Simulation summary

compound	system	method	remark	result
reaction MoCp(CO)2(NO)* → Mo(cyclo[CCHCHCHCH])(CO)2(NO)* + H* on Mo(110) precovered with 1.7 (Cp) per nm²	1.75 nm² cell	harmonic transition-state theory on rev-vdW-DF2	this method missed its lab check on clean surfaces' barriers; an adsorbed state may be short-lived; it may split as it lands; the barrier may be too high, as the path starts above the reactants' lowest state; may be too fast, as any rise to the separated fragments isn't counted	lg(k_fwd/s⁻¹) at 200 °C -10.8; lg(k_fwd/s⁻¹) at 300 °C -6.8; lg(k_fwd/s⁻¹) at 400 °C -3.9
reaction Ru(EtCp)* + O* → Ru* + cyclo[C(CH2CH3)(O)CHCHCHCH]* on Ru(10-15)	-	harmonic transition-state theory on RPBE//rev-vdW-DF2	the saddle is only one stage's, and another may be higher; the barrier may be far too high, as the path may not begin at the reactant's lowest pose; DFT didn't follow the whole path	log10 of the forward rate constant in s⁻¹ at 200 °C, per site at unit coverages -13.4; log10 of the forward rate constant in s⁻¹ at 300 °C, per site at unit coverages -8.8; log10 of the forward rate constant in s⁻¹ at 400 °C, per site at unit coverages -5.6; log10(k_rev/s⁻¹) at 300 °C, per site at unit coverages 8.9